Calculated properties

r²SCAN gives the (110) surface plane of cubic strontium chloride (d_slab = 12.2 Å) a surface energy of 0.33 J/m2.